CsK2NaAu2As2 (Pm) was studied in DFT-PBEsol (remark: doubtful: the cell and its end members may not have kept one structure), where its ΔE_mix vs. Pm K3NaAu2As2 and Pm Cs3NaAu2As2 equals 14.10 meV/atom.
monoclinic Cs2KNaAu2As2 (Pm, no. 6) was studied in SevenNet-l3i5 (machine-learned potential) (remark: doubtful: the cell and its end members may not have kept one structure), where its ΔE_mix vs. Pm K3NaAu2As2 and Pm Cs3NaAu2As2 equals 19.71 meV/atom.